First-principles data

Pd2CuGa [P4/mmm, no. 123], +1.6% biaxial strain in the (001) plane by r2SCAN meta-GGA -> electronic density of states near the Fermi level (within about 0.2 eV) 0.198 states/eV per atom, average electron speed at the Fermi level 6.564 10⁵ m/s, strain energy 3.486 meV/atom, mean in-plane stress σ_∥ (positive = tensile) 2.396 GPa
Ti2CoCuAl4 [R-3m], +1% biaxial strain in the (11-20) plane by r2SCAN meta-GGA -> electronic density of states near the Fermi level (within about 0.2 eV) 0.754 states/eV per atom, strain energy 1.030 meV/atom, mean in-plane stress σ_∥ (positive = tensile) 1.278 GPa